DFT results

compound; space group; functional; density of states within about 0.4 eV of the Fermi energy [states/eV per atom]
Al2Ti; No. 139; WC; 0.657